[RPBE on rescaled r2SCAN geometries] Rh (rhodium metal) (Fm-3m), cleavage fracture on a (111) plane decorated with La_Rh substitutional defects, La coverage 4.0 atoms nm⁻² or 1 per 4 primitive 1×1 cells, no net cell charge, cleavage through a 2.19 Å interlayer gap (remark: the same calculation in r2SCAN missed its lab check; may be of another magnetic state): segregation energy per La atom from the bulk to the relaxed fracture surface (negative for an embrittler) = -2.67 eV, relative change in relaxed work of separation with respect to the pure crystal = -45.6 %